First-principles data

LDA run on ZrTiTe4 (P2/m), sheet, 2 layers finished: work function φ = 5.2 eV
GFN1-xTB (tight binding) run on triclinic As1 B4 N2 P1 (P1) finished: electronic density of states near the Fermi level (within about 0.4 eV) = 0.164 states/eV per atom, G_Hill = 94.40 GPa, VRH Young's modulus = 241.8 GPa, Γ-point frequency of the computational cell's topmost phonon branch = 987.6 cm-1, formation energy referenced to the Cm phases of B2NP and B2NAs = 17.09 meV per atom, Poisson's ratio νH in the Hill approximation = 0.281
PET-OMat-S (machine-learned potential) run on orthorhombic Hf2 N5 Zr3 (Immm) finished: incompressibility = 242 GPa
MACE-MPA-0 (machine-learned potential) run on rhombohedral Ba3 Bi1 Na1 O6 (R-3c) finished: formation energy = -2.2 eV/atom
GGA-PBEsol run on Al2 Cu1 S4, Sn dopant on an Al site (SnAl) (4-fold site) in a sheet, 1-in-8 replacement (remark: doubtful) finished: work function φ = 6.6 eV
WC run on Li2TaNbO6 (R3), Re substituting for Ta, 1 in 4 finished: total spin magnetic moment of the cell = 2 Bohr magnetons, largest on-site spin moment = 1.150 Bohr magnetons
GGA-PBE run on (11-20)-oriented trigonal Al2 N1 P1 surface (P3m1), slab thickness = 3.5 Å finished: average nearest-neighbor distance = 1.919 angstrom, z_max − z_min of the slab's atomic positions = 2.775 angstrom, minimum distance between any two atoms = 1.787 angstrom
r²SCAN run on (010)-oriented costibite CoSbS surface (Pmn21), slab thickness = 9.6 Å (remark: doubtful: it includes the strain energy of another functional's geometry) finished: E_surf = 1.4 J/m2
r²SCAN run on triclinic Br5 Cl4 Cs3 Mg3 (P-1) finished: directionally averaged hole effective mass (harmonic mean) = 1.367 m0, formation energy referenced to the R-3m phases of CsMgCl3 and CsMgBr3 = 4.656 meV per atom
r²SCAN run on tetragonal Hf1 O8 Ti3 (I-42m) finished: calculated E_gap = 2.9 eV
PBE+D3(BJ) run on Al3BP4 (Cm), (010) surface, 3.7 Å film finished: E_vac − E_VBM = 5.6 eV
GGA-PBEsol run on (110)-oriented cubic La1 O1 surface (Fm-3m), slab thickness = 10.8 Å finished: work function φ = 2.7 eV
WC run on tetragonal Ba2 Fe1 O6 Ta1 (P4/mmm) finished: electronic density of states near the Fermi level (within about 0.4 eV) = 0.194 states/eV per atom, spin polarization near the Fermi level = -43.80 %, largest on-site spin moment = 3.334 Bohr magnetons
MACE-MPA-0 (machine-learned potential) run on SrCu2O3 (Cmmm), (100) surface, 3.9 Å film finished: E_surf = 0.8 J/m2
PBE+D3(BJ) run on trigonal Mo1 S3 Te1 Zr1 (P3m1), neutral Zr-on-Mo antisite (ZrMo), calculated in a cell of 24 atoms (remark: doubtful: the average over energy may be far from the value at the Fermi level itself, and can even change the other way) finished: electronic density of states near the Fermi level (within about 0.4 eV) = 0.635 states/eV per atom
PBE+D3(BJ) run on WMoS2Se2 (P3m1), neutral Se vacancy (site 4 of 4), 36-atom cell finished: avg. 1NN radial relaxation around the defect (+ outward, − inward) = -0.028 angstrom, largest host-atom relaxation distance = 0.037 angstrom
GGA-PBEsol run on CoPt2CuAl8 (Cmmm) finished: atomic volume = 17 Å³ per atom
r²SCAN+rVV10 run on Ge2SeTe (Pmc21), sheet, 2 layers (remark: doubtful: the cells may differ in a second way, such as a distortion that only some of them made, so their differences needn't come from the stated change) finished: E_vac − E_VBM = 4.3 eV
GGA-PBEsol run on (110)-oriented cubic Ag1 Li1 Mg2 surface (Fm-3m), slab thickness = 7.1 Å (remark: doubtful: it includes the strain energy of another functional's geometry) finished: E_surf = 1.0 J/m2
LDA run on Mg4SnPbO8 (F-43m) (remark: doubtful) finished: directionally averaged hole effective mass (harmonic mean) = 0.701 m0
r²SCAN run on orthorhombic Hf1 O8 Si1 Sn2 (Immm) (remark: doubtful: it includes the strain energy of another functional's geometry) finished: formation energy referenced to the Cmmm phases of HfSnO4 and SiSnO4 = 40.27 meV per atom
PET-MAD-S 1.6+D3(BJ) (machine-learned potential) run on S7 Se1 W4, neutral vacancy on the S sublattice (VS) (site 1 of 3) in a sheet, 36-atom supercell, referenced to the pure elements finished: ΔEf = 3.3 eV
PET-OMAD-S (machine-learned potential) run on monoclinic Ge1 Se8 Sn3 (C2/m), neutral vacancy on the Se sublattice (VSe) (site 1 of 4), 24-atom supercell, referenced to the pure elements (remark: doubtful: it includes the strain energy of another functional's geometry) finished: ΔEf = 1.2 eV
r²SCAN run on LaAgO2 (P63/mmc), (11-20) surface, 5.8 Å film (remark: doubtful: it includes the strain energy of another functional's geometry) finished: E_surf = 0.8 J/m2
HSE06 run on (010)-oriented monoclinic Ga1 In3 P4 surface (Cm), slab thickness = 10.2 Å finished: E_vac − E_VBM = 5.6 eV
GGA-PBEsol run on ZrCl4 (P2/c) (remark: doubtful: it includes the strain energy of another functional's geometry) finished: formation energy = -1.9 eV/atom; vs experiment: formation enthalpy = -230 kcal/mol (298 K)
GGA-PBE run on (10-10)-oriented hexagonal Hf1 N1 surface (P63/mmc), slab thickness = 10.9 Å finished: work function φ = 3.8 eV; vs experiment: Hf1 N1 (Fm-3m): work function = 3.7 eV
HSE06@PBE run on Rb2ClI (P4/mmm), (110) surface, 5.8 Å film finished: calculated E_gap = 4.6 eV
GGA-PBEsol run on In2 S1 Se1, Br dopant on a Se site (BrSe) in a sheet, 1-in-9 replacement (remark: doubtful) finished: total spin magnetic moment of the cell = 0.500 Bohr magnetons, largest on-site spin moment = 0.013 Bohr magnetons
LDA run on (010)-oriented orthorhombic S1 Sn1 surface (Pnma), slab thickness = 6.0 Å finished: E_vac − E_VBM = 5.0 eV; vs experiment: S1 Sn1 (Pnma): ionisation energy = 4.71 eV (single crystal, 300 K, XPS)
optB88-vdW run on M'-YTaO4 (P2/c), neutral Y-on-Ta antisite, 24-atom cell finished: total spin magnetic moment of the cell = 2 Bohr magnetons, largest on-site spin moment = 0.446 Bohr magnetons
optB88-vdW run on trigonal Cd1 H2 O2 (P-3m1) finished: directionally averaged hole effective mass (harmonic mean) = 1.211 m0